First-principles data

[rev-vdW-DF2] ordered In0.5Ga0.5Se (#156), nanosheet, 1 layer: hole eff. mass (directional harmonic avg.) = 3.358 mₑ